Calculated properties

DFT (PBEsol) run on vanadium trialuminide (I4/mmm), N_i–v_Al center, Al(2b) vacancy in the D0₂₂ phase (remark: not checked against measurements) finished: ΔE_f relative to the most stable N site (Al-rich limit set by E_f = 0 for a native defect) = 1.49 eV, ΔE_f relative to the most stable N site (V-rich limit set by E_f = 0 for a native defect) = 0.18 eV, defect formation energy relative to the lowest-energy N site, with chemical potentials halfway between their extremes = 0.55 eV
r2SCAN meta-GGA run on Al8Mo3 (C2/m), interstitial N next to a vacancy of Al, vacancy on the 4i Al site whose nearest neighbor is Al at 2.65 Å, cell with β = 101° (remark: not checked against measurements) finished: ΔE_f relative to the most stable N site (Al-rich limit set by E_f = 0 for a native defect) = 2.57 eV, ΔE_f relative to the most stable N site (Mo-rich limit set by E_f = 0 for a native defect) = 1.22 eV, defect formation energy relative to the lowest-energy N site, with chemical potentials halfway between their extremes = 1.74 eV
DFT (PBEsol) run on platinum dialuminide (Fm-3m), off-center N on the Pt site (remark: not checked against measurements; a lower pair with a displaced host atom isn't counted) finished: ΔE_f relative to the most stable N site (Pt-rich limit set by E_f = 0 for a native defect) = 0.30 eV